Computed values

TlHgF3 (Pm-3m, #221) was studied in SevenNet-l3i5 (machine-learned potential), where its longitudinal wave velocity of the polycrystalline aggregate equals 3.080 km s⁻¹, its isotropic aggregate VS equals 1.119 km s⁻¹ and its elastic Debye temperature θD equals 140.2 K.